{"formula": "otherwise H-terminated Si(001)-(2×1)", "case": "reaction SiH2Cl2(g) → SiH2Cl* + Cl* (dissociative adsorption) at the two atoms of one dimer (bare Ge and bare Ge), lateral cell area of 2.36 nm²", "xc": "transition-state theory on rev-vdW-DF2//r2SCAN+rVV10", "remark": "r2SCAN+rVV10 missed its lab check on barriers", "log₁₀ of the first-order rate constant for reaction from the adsorbed state, in s⁻¹, at 800 °C": 10.1, "log₁₀ of the first-order rate constant for reaction from the adsorbed state, in s⁻¹, at 1000 °C": 10.3}
{"formula": "hydroxylated α-Al2O3 substrate, (0001) face, bridging OH site density 15.3 nm⁻²", "case": "reaction O-H* + SiH3(NSi2H6) → O-SiH3* + disilazane (first ligand exchange), lateral cell area of 1.37 nm²", "xc": "transition-state theory on rev-vdW-DF2//r2SCAN+rVV10", "remark": "r2SCAN+rVV10 missed its lab check on barriers", "log₁₀ of the first-order rate constant for reaction from the adsorbed state, in s⁻¹, at 100 °C": 2.4, "log₁₀ of the first-order rate constant for reaction from the adsorbed state, in s⁻¹, at 200 °C": 4.3, "log₁₀ of the first-order rate constant for reaction from the adsorbed state, in s⁻¹, at 300 °C": 5.6, "log₁₀ of the first-order rate constant for reaction from the adsorbed state, in s⁻¹, at 400 °C": 6.5}
{"formula": "hydroxylated MgO(111), with 13.1 bridging OH per nm²", "case": "reaction O-H* + Hf(NMe2)4 → O-Hf(NMe2)3* + HNMe2 (first ligand exchange), 0.91 nm² cell", "xc": "transition-state theory on ωB97M-V//r2SCAN+rVV10", "remark": "r2SCAN+rVV10 missed its lab check on barriers; crowded by its periodic images", "log₁₀ of the first-order rate constant for reaction from the adsorbed state, in s⁻¹, at 100 °C": 7.8, "log₁₀ of the first-order rate constant for reaction from the adsorbed state, in s⁻¹, at 200 °C": 8.7, "log₁₀ of the first-order rate constant for reaction from the adsorbed state, in s⁻¹, at 300 °C": 9.3, "log₁₀ of the first-order rate constant for reaction from the adsorbed state, in s⁻¹, at 400 °C": 9.7}
{"formula": "α-cristobalite SiO2(101) terminated by 4.9 non-geminal single silanol groups per nm²", "case": "reaction O-WF5* + GeH4 → O-WHF4* + GeH3F (ligand swap with a co-reactant; following O-H* + WF6 → O-WF5* + HF; the grafted W is bonded to one O of the surface), lateral cell area of 1.63 nm²", "xc": "transition-state theory on rev-vdW-DF2//r2SCAN+rVV10", "remark": "not checked against measurements; the products lie above the transition state", "log₁₀ of the first-order rate constant for reaction from the adsorbed state, in s⁻¹, at 300 °C": -1.2, "log₁₀ of the first-order rate constant for reaction from the adsorbed state, in s⁻¹, at 400 °C": 0.6}
{"formula": "Si(111) with a monolayer of H (one on each outermost Si atom)", "case": "etch step (*Si)GeCl3 → *SiCl + GeCl2(g) (GeCl2 leaving), 1.15 nm² slab model", "xc": "transition-state theory on HSE06-D3(BJ)//r2SCAN+rVV10 with a ωB97M-V cluster correction", "remark": "r2SCAN+rVV10 missed its lab check on barriers", "log10 of the barrier-crossing rate constant in s⁻¹ at 25 °C": -8.1, "log10 of the barrier-crossing rate constant in s⁻¹ at 250 °C": 1.0, "log10 of the barrier-crossing rate constant in s⁻¹ at 600 °C": 5.9}
{"formula": "hydroxylated monoclinic ZrO2(-111) with 4.5 bridging OH/nm²", "case": "reaction OH* + aniline → NHPh* + H2O (surface group's replacement), lateral cell area of 1.33 nm²", "xc": "transition-state theory on rev-vdW-DF2//r2SCAN+rVV10", "remark": "not checked against measurements; the barrier may be largely the molecule's release from another site; the product isn't quite the equation's; the products lie above the transition state", "log₁₀ of the first-order rate constant for reaction from the adsorbed state, in s⁻¹, at 100 °C": 10.4, "log₁₀ of the first-order rate constant for reaction from the adsorbed state, in s⁻¹, at 200 °C": 10.9, "log₁₀ of the first-order rate constant for reaction from the adsorbed state, in s⁻¹, at 300 °C": 11.1, "log₁₀ of the first-order rate constant for reaction from the adsorbed state, in s⁻¹, at 400 °C": 11.3}
{"formula": "hydroxylated β-Ga2O3(010), with 5.8 terminal OH and 5.8 bridging OH per nm²", "case": "reaction O-H* + Si2Cl6 → O-Si(SiCl3)Cl2* + HCl (first ligand exchange; SiCl3 = trichlorosilyl), 1.37 nm² cell", "xc": "transition-state theory on ωB97M-V//r2SCAN+rVV10", "remark": "r2SCAN+rVV10 missed its lab check on barriers; a lower path may exist", "log₁₀ of the first-order rate constant for reaction from the adsorbed state, in s⁻¹, at 100 °C": 11.6, "log₁₀ of the first-order rate constant for reaction from the adsorbed state, in s⁻¹, at 200 °C": 11.8, "log₁₀ of the first-order rate constant for reaction from the adsorbed state, in s⁻¹, at 300 °C": 11.9, "log₁₀ of the first-order rate constant for reaction from the adsorbed state, in s⁻¹, at 400 °C": 12.0}
{"formula": "bare Si(001)-2×1 surface", "case": "reaction PH3(g) → PH2* + H* (dissociative adsorption; PH2 goes to the Si atom and H to the As atom) at the two atoms of one dimer (bare Si and bare As), lateral cell area of 2.36 nm²", "xc": "transition-state theory on HSE06-D3(BJ)//r2SCAN+rVV10", "remark": "r2SCAN+rVV10 missed its lab check on barriers; a higher saddle may lie on the way; its electronic state is in doubt; the adsorbed state is at another site", "log₁₀ of the first-order rate constant for reaction from the adsorbed state, in s⁻¹, at 400 °C": 2.3, "log₁₀ of the first-order rate constant for reaction from the adsorbed state, in s⁻¹, at 600 °C": 4.6, "log₁₀ of the first-order rate constant for reaction from the adsorbed state, in s⁻¹, at 800 °C": 6.1, "log₁₀ of the first-order rate constant for reaction from the adsorbed state, in s⁻¹, at 1000 °C": 7.1}
{"formula": "β-Si3N4(0001) with 6.0 NH2 and 6.0 NH per nm²", "case": "reaction N-H* + SiH2I2 → N-SiHI2* + H2 (first ligand exchange), 1.50 nm² cell", "xc": "transition-state theory on HSE06-D3(BJ)//r2SCAN+rVV10", "remark": "r2SCAN+rVV10 missed its lab check on barriers", "log10 of the first-order rate constant in s⁻¹ for barrier crossing from the adsorbed state at 300 °C": 1.2, "log10 of the first-order rate constant in s⁻¹ for barrier crossing from the adsorbed state at 400 °C": 3.0}
{"formula": "Ru(0001) + 4.0 Cl nm⁻² (terrace)", "case": "etch step *RuOCl2 + *Cl → RuOCl3(g) (the Ru is an adatom, and takes Cl from the terrace), A = 1.01 nm² per surface cell", "xc": "transition-state theory on rev-vdW-DF2//r2SCAN+rVV10", "remark": "not checked against measurements; the products lie above the transition state; the saddle may be that of another motion", "log10(k/s⁻¹) for barrier crossing at 25 °C": 3.4, "log10(k/s⁻¹) for barrier crossing at 250 °C": 7.3, "log10(k/s⁻¹) for barrier crossing at 600 °C": 9.4}
{"formula": "biaxially strained GaN(10-10) (−3.0% in plane, otherwise clean)", "case": "reaction CH3* + H* → CH4(g) (recombinative desorption) at two bonded surface atoms (Ga-CH3 and N-H), lateral cell area of 1.24 nm²", "xc": "transition-state theory on r2SCAN+rVV10", "remark": "this method missed its lab check on barriers", "log10(k/s⁻¹) at 700 °C": 1.0, "log10(k/s⁻¹) at 900 °C": 3.1, "log10(k/s⁻¹) at 1100 °C": 4.6}
{"formula": "m-HfO2(-111) surface with mixed hydroxylation, 2.3 bridging and 2.3 terminal OH per nm²", "case": "reaction O-H* + MoOCl4 → O-MoOCl3* + HCl (first ligand exchange), lateral cell area of 1.31 nm²", "xc": "transition-state theory on r2SCAN+rVV10", "remark": "this method missed its lab check on barriers; a lower path may exist", "log₁₀ of the first-order rate constant for reaction from the adsorbed state, in s⁻¹, at 100 °C": 5.0, "log₁₀ of the first-order rate constant for reaction from the adsorbed state, in s⁻¹, at 200 °C": 6.6, "log₁₀ of the first-order rate constant for reaction from the adsorbed state, in s⁻¹, at 300 °C": 7.7, "log₁₀ of the first-order rate constant for reaction from the adsorbed state, in s⁻¹, at 400 °C": 8.4}
{"formula": "clean Si0.75Ge0.25(001) surface with (2×1) periodicity", "case": "reaction SiH4(g) → SiH3* + H* (dissociative adsorption) at the two atoms of one dimer (bare Si and bare Si), lateral cell area of 2.41 nm²", "xc": "transition-state theory on r2SCAN+rVV10", "remark": "this method missed its lab check on barriers; one random arrangement of the alloy", "log₁₀ of the first-order rate constant for reaction from the adsorbed state, in s⁻¹, at 800 °C": 10.9, "log₁₀ of the first-order rate constant for reaction from the adsorbed state, in s⁻¹, at 1000 °C": 11.1}
{"formula": "Re(0001) + 1.0 Cl nm⁻² (terrace)", "case": "etch step *ReCl + *Cl → ReCl2(g) (the Re is an adatom, and takes Cl from the terrace), A = 1.05 nm² per surface cell", "xc": "transition-state theory on r2SCAN+rVV10", "remark": "not checked against measurements; a higher saddle may lie on the way; the products lie above the transition state", "log10(k/s⁻¹) for barrier crossing at 25 °C": -2.1, "log10(k/s⁻¹) for barrier crossing at 250 °C": 4.4, "log10(k/s⁻¹) for barrier crossing at 600 °C": 7.9}
{"formula": "otherwise hydrogen-covered 4H-SiC(000-1)", "case": "reaction Cl* + H* → HCl(g) (recombinative desorption) at two neighbouring top atoms (C-Cl and C-H), lateral cell area of 0.98 nm²", "xc": "transition-state theory on r2SCAN+rVV10", "remark": "this method missed its lab check on barriers; its electronic state is in doubt; the products lie above the transition state; the saddle may be that of another motion", "log10(k/s⁻¹) at 1100 °C": 3.8, "log10(k/s⁻¹) at 1350 °C": 5.7, "log10(k/s⁻¹) at 1600 °C": 7.1}